First-principles data

Formula & Space group & Functional & Mean atomic volume [Å3/atom] \\
\hline
Ni2AgCu2In & P-6m2 & SevenNet-l3i5 (machine-learned potential) & 14.2 \\
tetragonal Y4AlP5 & I4/m & DFT (PBEsol) & 21.0 \\